We ran DFT-LDA on AuScS2 (R-3m) and found that its heat of formation is -1.27 eV per atom.